Calculated properties

HfZrN2 in P4/mmm, No. 123, under 6 GPa pressure by RPBE → near-Fermi-level density of states (DOS, window half-width ≈ 0.2 eV) 0.318 states/eV per atom, mean Fermi speed 9.833 10⁵ m/s